Calculations on Ni₂IrGe (P4/mmm) with r2SCAN + spin-orbit coupling yield a bound on the energy product of 9 kJ/m³.